* Nb3Au (#223): vdW-DF-cx heat of formation -0.1 eV per atom
* Rh2Si (#62): OFR2 heat of formation -0.7 eV per atom